Simulation summary

1. reaction Si(CH3)(OC(CH3)(CHC(CH3)(O)))* → acac* + SiCH3* on Ni(111), acac: acetylacetonate: rev-vdW-DF2 (remark: the saddle has no imaginary mode on a rigid slab) Si-O separation at the saddle point for the dissociating bond 2.39 angstrom, q_Bader(ads) at the TS -0.24 e, change in forward activation energy on including zero-point energy -0.02 eV
2. melt-quenched amorphous InGaZnO4 (quench rate 3 K/ps), In atom (bonded to 6 O; 2.61 Å from the defect) at interstitial H (charge +1; as a hydroxyl; nearest metals Zn at 2.3 Å, Ga at 2.4 Å, Zn at 2.4 Å, In at 2.6 Å and Zn at 2.7 Å): LAK on r2SCAN geometries (remark: such values missed their lab check, which had only other elements; a learned potential made the glass) indium-115 quadrupolar coupling C_Q -86 MHz
3. a-Ga-Zn-O (cation ratio Ga:Zn = 1:2), O vacancy (charge +1; the missing O was bonded to 1 Ga and 2 Zn; nearest metals Ga at 1.7 Å, Zn at 2.0 Å, Zn at 2.3 Å, Ga at 3.2 Å and Ga at 3.5 Å): HSE06 (remark: not checked against measurements; a learned potential made the glass) Eq − ½(E_(q−1) + E_(q+1)) (> 0: charge state q never stable) 0.81 eV
4. HfAl2O5 (amorphous), reaction Al-O + H2O → Al-OH + H-O of one molecule with one Al-O bond, for cleavage of one 1.73 Å bond chosen for its low transition- and final-state energies, with attack on Al bound to 4 O and the leaving O bridging 3 Al at 116° and 125° to the cleaved bond: PBE0-D3(BJ) on r2SCAN+rVV10 geometries (remark: a learned potential made the glass; the molecule falls apart with next to no barrier; the attacked bond doesn't fully break) calculated product-state energy gap of the cell at the Gamma point 6.63 eV
5. the aqueous oxidation of the Si-H bond of Si(GeH3)2(SiH3)-H (a cluster model of SiGe) by HO2⁻, 3 further explicit waters, etchant at 1 mol/L, multistep oxidation: ωB97M-V/C-PCM//B3LYP-D4 (remark: this method missed its lab check) Gibbs energy change ΔG for forming the prereaction complex from the separated reactants at 25 °C 28.3 kJ mol⁻¹, free energy of the Si–O bond-forming transition state TS1 relative to the isolated reactants at 25 °C 26.0 kJ mol⁻¹, Gibbs energy of the addition intermediate at 25 °C measured from the isolated reactants 3.1 kJ mol⁻¹, product-complex free energy at 25 °C, referenced to the free reactants -411.0 kJ mol⁻¹
6. a free-standing (100) film of 6 cation layers cut from polar orthorhombic (Pca21) Hf0.5Zr0.5O2, polar axis c, Hf and Zr in alternate planes, 1×2 cell, bare, doped with 2 La for Hf and 1 O vacancy per 51 Å² cell, dopants in the second cation layer at the face with the lower vacuum level before doping: one-shot HSE06 on r2SCAN+rVV10 orbitals and geometries (remark: the same calculation in r2SCAN+rVV10 missed its lab check; the doped film is only metastable with the dopants in the middle) seg. energy w.r.t. mid-film (negative means favorable) -0.123 eV per La
7. Σ19 (331)[1-10] symmetric tilt grain boundary in diamond-cubic Ge: HSE06 (remark: from thin grains and few k-points, so it can be tenths of an eV off) calculated E_gap 0.62 eV, highest occupied level vs. bulk VBM -0.10 eV, lowest unoccupied level relative to the bulk conduction band minimum -0.20 eV
8. quartz (SiO2) in P3_221, boron–phosphorus complex (B_Si–P_Si), charge +1, spin 1/2, about C1 symmetry, nucleus: O with 1 B at 1.47 Å and 1 Si at 1.67 Å, with the most spin: HSE06 ¹⁷O A_iso -42.8 MHz, axial component of the ¹⁷O hyperfine tensor, (A∥ − A_iso)/2 -78.9 MHz, electric quadrupole interaction constant eQV_zz/h of O-17 8.84 MHz, asymmetry parameter η 0.51, atomic spin population (Voronoi partitioning) 0.480 electrons, s-projected spin magnetization within the atom's PAW sphere 0.009 electrons
9. amorphous Al2O3 surface bearing 7.2 OH groups per nm², reaction C11H19O2* + H* → Hthd at a full inhibitor layer of 2,2,6,6-tetramethyl-3,5-heptanedione (enol) (bound by Hthd + OH* → C11H19O2* + H2O; 1.8 per nm²), simulation cell cross-section 1.11 nm²: r2SCAN+rVV10 (remark: this method missed its lab check on layers' densities and losses; one patch of a glass that a learned potential made; the slab has a lower form) energy of reaction to the adsorbed products 1.37 eV, reaction energy including product desorption 2.80 eV, reaction energy for desorption of the gaseous product 1.44 eV
10. surface reaction CCH2CH2CH(O)CHC* + O* ⟶ CCH2CHCH(O)CHC* + OH* on the Ru(0001) slab: harmonic transition-state theory on rev-vdW-DF2 (remark: this method missed its lab check on barriers) base-10 logarithm of the per-site forward rate constant in s⁻¹ at 200 °C and unit coverages -8.3, base-10 logarithm of the per-site forward rate constant in s⁻¹ at 300 °C and unit coverages -4.5, base-10 logarithm of the per-site forward rate constant in s⁻¹ at 400 °C and unit coverages -1.8, log10 of the backward rate constant in site⁻¹ s⁻¹ at 300 °C and unit coverages 4.0
11. Cu2O(100) with 5.6 bridging OH per nm² (a model of copper's native oxide), reaction O-H* + MoOCl4 → O-MoOCl3* + HCl, 1.43 nm² cell, gas at 10 Pa: transition-state theory on HSE06-D3(BJ)//r2SCAN+rVV10 (remark: r2SCAN+rVV10 missed its lab check on sticking probabilities; a spin crossing wasn't calculated; an electron probably moves on adsorption; its electronic state is in doubt; with estimated vibrations) Arrhenius activation energy referenced to the adsorbed state at 250 °C 0.66 eV, log k (base 10, k in s⁻¹) for the surface reaction from the adsorbed state at 250 °C 6.2
12. vacancy-compensated Zr-doped zinc-blende Al0.75Sc0.25N (Zr on 12.5% and vacancies on 4.17% of cation sites), zero pressure, one Al28Sc12Zr6N48 SQS: PBEsol (remark: not checked against measurements) a lattice parameter 4.585 angstrom
13. gaseous Se2, name: diselenium: B2GP-PLYP-D3(BJ)//ωB97X-D3(BJ) adiabatic electron affinity (EA_a) 1.85 eV
14. As dangling bond with mixed Al/Ga/In back bonds (one of each) near the As-terminated In0.5Ga0.5As(001)/Al2O3 interface, 1.0 Å into the In0.5Ga0.5As from interface 2, the lower As-terminated (001) face of In0.5Ga0.5As against Al2O3, total charge 0, reaction: As-H + HF → As-F + H2: HSE06 (remark: one path at one site in one model; an end point may not be fully relaxed; more than one step, with one saddle converged; not checked against measurements) transition-state energy relative to the isolated neutral passivated site and gas-phase HF 1.17 eV
15. Al0.25Ga0.75N with Si3N4 films on its polar faces, N atom (bonded to 1 H at 1.04 Å, 2 Si at 1.78 to 1.89 Å and 1 Ga at 2.19 Å; 3.2 Å from the defect's centre; 1.5 Å into the amorphous Si3N4 from the interface at the metal face (0001) of Al0.25Ga0.75N) at interstitial H (charge +1; 1.5 Å into the amorphous Si3N4 from the interface at the metal face (0001) of Al0.25Ga0.75N) in a stack: HSE06 ΔSCF (remark: atoms' shifts narrowly missed their lab check; one small model of the interface) XPS binding-energy shift of N 1s from the same atom's defect-free value 0.36 eV
16. Cl2 adsorbed on bare Ir(111), coverage 0.98 per nm², reacted: split into 2 × Cl (on Ir), 1 Cl-Cl bond opened: RPBE (remark: the same calculation in r2SCAN+rVV10 missed its lab check) reaction energy for chemisorption from the gas, with reaction at the surface (negative = exothermic) -2.49 eV